compound	space group	case	theory	remark	result
H transfer from adsorbed SiH3N(C(CH3)(NCH(CH3)2))(CH(CH3)2) to the Ni/Si-terminated NiSi(111) surface (forming SiH2N(C(CH3)(NCH(CH3)2))(CH(CH3)2)* and H*)	-	-	r2SCAN+rVV10//rev-vdW-DF2	the same calculation in rev-vdW-DF2 missed its lab check	activation barrier from the adsorbed reactant 0.19 eV; energy of the transition state relative to the gas-phase reactant -1.36 eV
cubic CaF2	-	N at the F position	G0W0@r2SCAN + r2SCAN relaxation energies	an unsure finite-size correction; the carriers may be the host's own; a charge may not be stable; the host's gap may be too narrow; not converged with the cell's size; not checked against measurements	transition level above valence band (+3/+2) 2.63 eV
wz-AlN:B,Lu with 8.33% B and 8.33% Lu as percentages of all cation sites	-	stress-free, Al40B4Lu4N48 SQS supercell, one configuration	HSE	-	static permittivity perpendicular to c (at fixed strain) 8.84; static permittivity along c (at fixed strain) 10.41
stepped Cu(100) surface with a single Au adatom at a close-packed step	-	-	transition-state theory on PBEsol with r2SCAN+rVV10's prefactor	the same calculation in r2SCAN+rVV10 missed its lab check on barriers	rate per path of hopping along the step's foot (25 °C) 4.4e+06 s⁻¹; rate per path of hopping along the step's foot (100 °C) 6.2e+07 s⁻¹; rate per path of hopping along the step's foot (250 °C) 1.2e+09 s⁻¹; rate per path of hopping along the step's foot (400 °C) 6.6e+09 s⁻¹
vacancy-compensated Nd-doped HfO2 (monoclinic, P21/c) with 12.5% Nd on cation sites and 3.12% vacancies on O sites	-	stress-free, Hf28Nd4O62 SQS supercell, one configuration	HSE06 on r2SCAN+rVV10 geometries	not checked against measurements; 4f levels left out	theoretical band gap (counting any defect levels) 5.3 eV
random wurtzite Ga0.75Al0.25N alloy	-	-	r²SCAN	-	mean Bader charge of Ga 1.67 e; mean Bader charge of Al 2.50 e; mean Bader charge of N -1.87 e
InSb	F-43m	(111) intrinsic stacking fault	r²SCAN	-	expansion normal to the fault 0.019 Å; step in an electron's potential energy across the fault (going towards the cation face) 0.000 eV
the aqueous conversion of [Hf(H3SiO4)(OH)3(H2O)2] (distorted octahedral, singlet, ligand bound by 1 O, protonated at O ×3) to [Hf(H3SiO4)(OH)3(H2O)3] (pentagonal bipyramidal, singlet, ligand bound by 1 O, protonated at O ×3)	-	balanced by liquid water; ligand, in any protonation state: silicate	r2SCAN-D4/SMD//B3LYP-D4 with no outer waters	not checked against measurements	standard Gibbs energy change at 25 °C 29.5 kJ/mol